Computed values

According to a learned potential, Ge14Sb19Se38.9Te28.1 glass has a mass density (ρ) of 5.011 g/cm3, an atomic number density ρ0 of 30.21 atoms/nm³ and a ⟨CN⟩ of 2.608. According to r²SCAN+rVV10, Si0.5Al0.25Ti0.25O1.875 glass (remark: a learned potential made the glass) has a mass density (ρ) of 2.655 g/cm3, an elastic modulus (E) of 74.7 GPa, a ⟨CN_cation⟩ of 4.26, a bond length averaged over all bonds of 1.723 Å and a formation energy of -3.07 eV per atom. At the r²SCAN+rVV10 level, amorphous Ge29Si12S59 (remark: a learned potential made the glass) shows a mass density (ρ) of 2.856 g/cm3, an elastic modulus (E) of 21.4 GPa, a CN_avg of 2.76, a bond length averaged over all bonds of 2.267 Å and a formation energy of -0.362 eV per atom. At the r2SCAN level, amorphous Co80B10Y10 (remark: a learned potential made the glass) shows a mass density (ρ) of 7.841 g/cm3, a CN_avg of 12.0, a bond length averaged over all bonds of 2.554 Å and a formation energy of 0.0197 eV per atom. According to r²SCAN+rVV10, Si0.57Ca0.22Al0.21OxNy glass (N/(N+O) = 0.21) (remark: a learned potential made the glass) has a mass density (ρ) of 2.766 g/cm3, an elastic modulus (E) of 95.8 GPa, a ⟨CN_cation⟩ of 4.55, a bond length averaged over all bonds of 1.924 Å and a formation energy of -2.70 eV per atom. At the r²SCAN+rVV10 level, amorphous Si82B9Sr9 oxynitride with 59% N (remark: a learned potential made the glass) shows a mass density (ρ) of 2.990 g/cm3, an elastic modulus (E) of 154 GPa, a ⟨CN_cation⟩ of 4.17, a bond length averaged over all bonds of 1.834 Å and a formation energy of -1.79 eV per atom. At the r²SCAN+rVV10 level, Hf0.6Al0.16Zr0.16La0.08O1.88 glass (remark: a learned potential made the glass) shows a mass density (ρ) of 7.707 g/cm3, an elastic modulus (E) of 142 GPa, a ⟨CN_cation⟩ of 6.18, a bond length averaged over all bonds of 2.110 Å and a formation energy of -3.65 eV per atom. According to r²SCAN+rVV10, As14Ge17Se69 glass (remark: a learned potential made the glass) has a mass density (ρ) of 4.219 g/cm3, an elastic modulus (E) of 15.1 GPa, a CN_avg of 2.48, a bond length averaged over all bonds of 2.395 Å and a formation energy of -0.113 eV per atom. At the r²SCAN+rVV10 level, B0.54Si0.3Ba0.16O1.57 glass (remark: a learned potential made the glass) shows a mass density (ρ) of 2.819 g/cm3, a ⟨CN_cation⟩ of 4.08, a bond length averaged over all bonds of 1.883 Å and a formation energy of -2.80 eV per atom. At the r²SCAN+rVV10 level, amorphous Bi57Al43 oxide (remark: a learned potential made the glass) shows a mass density (ρ) of 6.854 g/cm3, an elastic modulus (E) of 69.8 GPa, a ⟨CN_cation⟩ of 4.88, a bond length averaged over all bonds of 2.109 Å and a formation energy of -2.12 eV per atom. According to r²SCAN+rVV10, Ge30Sb19Sn12Te39 glass (remark: a learned potential made the glass) has a mass density (ρ) of 5.798 g/cm3, an elastic modulus (E) of 31.6 GPa, a CN_avg of 3.11, a bond length averaged over all bonds of 2.787 Å and a formation energy of 0.0294 eV per atom. At the r²SCAN+rVV10 level, amorphous Nb71La29 oxide (remark: a learned potential made the glass) shows a mass density (ρ) of 5.186 g/cm3, an elastic modulus (E) of 77.3 GPa, a ⟨CN_cation⟩ of 6.33, a bond length averaged over all bonds of 2.166 Å and a formation energy of -3.15 eV per atom. At the r²SCAN+rVV10 level, Al0.7Nb0.24La0.06O1.74 glass (remark: a learned potential made the glass) shows a mass density (ρ) of 3.900 g/cm3, an elastic modulus (E) of 115 GPa, a ⟨CN_cation⟩ of 5.01, a bond length averaged over all bonds of 1.919 Å and a formation energy of -3.15 eV per atom. According to r²SCAN+rVV10, In0.7Hf0.3O1.65 glass (remark: a learned potential made the glass) has a mass density (ρ) of 7.610 g/cm3, an elastic modulus (E) of 110 GPa, a ⟨CN_cation⟩ of 5.75, a bond length averaged over all bonds of 2.134 Å and a formation energy of -2.41 eV per atom. At the r²SCAN+rVV10 level, Zn0.5In0.36W0.14O1.46 glass (remark: a learned potential made the glass) shows a mass density (ρ) of 6.358 g/cm3, an elastic modulus (E) of 87.6 GPa, a ⟨CN_cation⟩ of 4.87, a bond length averaged over all bonds of 2.037 Å and a formation energy of -1.79 eV per atom. At the r²SCAN+rVV10 level, Bi0.67W0.33O1.995 glass (remark: a learned potential made the glass) shows a mass density (ρ) of 7.525 g/cm3, an elastic modulus (E) of 39.6 GPa, a ⟨CN_cation⟩ of 5.50, a bond length averaged over all bonds of 2.188 Å and a formation energy of -1.77 eV per atom. At the r²SCAN+rVV10 level, amorphous Sn68In21Al11 oxide (remark: a learned potential made the glass) shows a mass density (ρ) of 6.421 g/cm3, an elastic modulus (E) of 131 GPa, a ⟨CN_cation⟩ of 5.70, a bond length averaged over all bonds of 2.062 Å and a formation energy of -1.89 eV per atom. According to r²SCAN+rVV10, In0.57Ga0.33Si0.1O1.55 glass (remark: a learned potential made the glass) has a mass density (ρ) of 5.915 g/cm3, an elastic modulus (E) of 105 GPa, a ⟨CN_cation⟩ of 5.06, a bond length averaged over all bonds of 2.031 Å and a formation energy of -1.99 eV per atom. According to r²SCAN+rVV10, Sn0.54Zn0.35Hf0.11O1.65 glass (remark: a learned potential made the glass) has a mass density (ρ) of 6.662 g/cm3, an elastic modulus (E) of 111 GPa, a ⟨CN_cation⟩ of 5.38, a bond length averaged over all bonds of 2.048 Å and a formation energy of -1.94 eV per atom. At the r²SCAN+rVV10 level, In0.57Zn0.35Sn0.08O1.365 glass (remark: a learned potential made the glass) shows a mass density (ρ) of 6.496 g/cm3, an elastic modulus (E) of 101 GPa, a ⟨CN_cation⟩ of 5.18, a bond length averaged over all bonds of 2.106 Å and a formation energy of -1.70 eV per atom. According to r²SCAN+rVV10, Al0.73La0.27OxNy glass (N/(N+O) = 0.2) (remark: a learned potential made the glass) has a mass density (ρ) of 4.222 g/cm3, an elastic modulus (E) of 123 GPa, a ⟨CN_cation⟩ of 4.89, a bond length averaged over all bonds of 2.081 Å and a formation energy of -2.95 eV per atom. According to r²SCAN+rVV10, amorphous Sn45Zn26W18Ga11 oxide (remark: a learned potential made the glass) has a mass density (ρ) of 6.433 g/cm3, an elastic modulus (E) of 99.9 GPa, a ⟨CN_cation⟩ of 5.31, a bond length averaged over all bonds of 2.001 Å and a formation energy of -1.86 eV per atom. According to r²SCAN+rVV10, Hf0.51La0.23Si0.21Ta0.05O1.91 glass (remark: a learned potential made the glass) has a mass density (ρ) of 7.035 g/cm3, an elastic modulus (E) of 101 GPa, a ⟨CN_cation⟩ of 5.94, a bond length averaged over all bonds of 2.145 Å and a formation energy of -3.55 eV per atom. According to r²SCAN+rVV10, Sn0.46Si0.21W0.18Zn0.15O2.03 glass (remark: a learned potential made the glass) has a mass density (ρ) of 5.551 g/cm3, an elastic modulus (E) of 88.3 GPa, a ⟨CN_cation⟩ of 5.09, a bond length averaged over all bonds of 1.939 Å and a formation energy of -2.07 eV per atom. According to r²SCAN+rVV10, amorphous Sn54In27Si19 oxide (remark: a learned potential made the glass) has a mass density (ρ) of 5.967 g/cm3, an elastic modulus (E) of 118 GPa, a ⟨CN_cation⟩ of 5.48, a bond length averaged over all bonds of 2.033 Å and a formation energy of -1.98 eV per atom. According to r²SCAN+rVV10, Ge47Sb14Se8Te31 glass (remark: a learned potential made the glass) has a mass density (ρ) of 5.494 g/cm3, an elastic modulus (E) of 34.7 GPa, a CN_avg of 3.11, a bond length averaged over all bonds of 2.641 Å and a formation energy of 0.0603 eV per atom. At the r²SCAN+rVV10 level, amorphous Ba13Te87 oxide (remark: a learned potential made the glass) shows a mass density (ρ) of 5.581 g/cm3, an elastic modulus (E) of 39.6 GPa, a ⟨CN_cation⟩ of 4.71, a bond length averaged over all bonds of 2.191 Å and a formation energy of -1.33 eV per atom. At the r²SCAN+rVV10 level, Ge26S25Te49 glass (remark: a learned potential made the glass) shows a mass density (ρ) of 4.618 g/cm3, an elastic modulus (E) of 20.7 GPa, a CN_avg of 2.59, a bond length averaged over all bonds of 2.513 Å and a formation energy of -0.0618 eV per atom. At the r²SCAN+rVV10 level, Ge15S12Se54Si19 glass (remark: a learned potential made the glass) shows a mass density (ρ) of 3.381 g/cm3, an elastic modulus (E) of 14.0 GPa, a CN_avg of 2.66, a bond length averaged over all bonds of 2.302 Å and a formation energy of -0.354 eV per atom. According to r2SCAN, amorphous Fe72Ta16B12 (remark: a learned potential made the glass) has a mass density (ρ) of 9.708 g/cm3, a CN_avg of 12.4, a bond length averaged over all bonds of 2.581 Å and a formation energy of 0.0653 eV per atom. According to r²SCAN+rVV10, amorphous Ti68Hf20Te12 oxide (remark: a learned potential made the glass) has a mass density (ρ) of 5.263 g/cm3, an elastic modulus (E) of 111 GPa, a ⟨CN_cation⟩ of 5.60, a bond length averaged over all bonds of 1.977 Å and a formation energy of -3.11 eV per atom. According to r²SCAN+rVV10, amorphous In71Hf29 oxide (remark: a learned potential made the glass) has a mass density (ρ) of 7.654 g/cm3, an elastic modulus (E) of 119 GPa, a ⟨CN_cation⟩ of 5.86, a bond length averaged over all bonds of 2.143 Å and a formation energy of -2.40 eV per atom.